formula & symmetry & system & theory & mean outward shift of the defect site's first shell of neighbours [Å] & largest shift of a host atom [Å] \\
\hline
In2PAs & P3m1 & neutral As vacancy (site 3 of 4), 48-atom cell & r2SCAN & -0.257 & 0.403 \\
tetragonal Rb2SrCdAs2 & P-4m2, tetragonal & neutral V_Rb, supercell of 24 atoms & r2SCAN & -0.043 & 0.171 \\
orthorhombic RhCo2Ni3Al6 & Amm2, orthorhombic & neutral Al_Ni (site 2 of 3), supercell of 24 atoms & r2SCAN & 0.095 & 0.114 \\
HfGeO4 & P21212 & neutral Hf vacancy, 24-atom cell & r2SCAN & 0.099 & 0.214 \\
orthorhombic Cd4Hg2S5Te & C222, orthorhombic & neutral V_S (site 1 of 3), supercell of 24 atoms & r2SCAN & -0.057 & 1.165 \\
MgZn3Si2O8 & Imm2 & neutral O vacancy (next to 1 Si and 3 Zn), 28-atom cell & r2SCAN & -0.167 & 0.410 \\
monoclinic Na3BS3 & C2/c, monoclinic & neutral V_B, supercell of 28 atoms & r2SCAN & -0.217 & 1.480 \\
monoclinic Cd5ZnS3Se3 & Pm, monoclinic & neutral V_Cd (site 1 of 5), supercell of 24 atoms & r2SCAN & -0.137 & 0.236 \\
hexagonal MgLaCu & P-62m, hexagonal & neutral V_Cu (9-fold site), supercell of 27 atoms & r2SCAN & 0.047 & 0.086 \\
YZr2Cu9 & R-3m & neutral Cu vacancy (site 3 of 3), 36-atom cell & r2SCAN & -0.039 & 0.229 \\
trigonal TiSnS4 & P3m1, trigonal & neutral S_Sn (site 2 of 2), supercell of 36 atoms & r²SCAN+D3(BJ) & -0.108 & 0.112 \\
triclinic Ag5In4 & P-1, triclinic & neutral V_Ag (next to 6 Ag and 6 In), supercell of 36 atoms & r2SCAN & -0.032 & 0.293 \\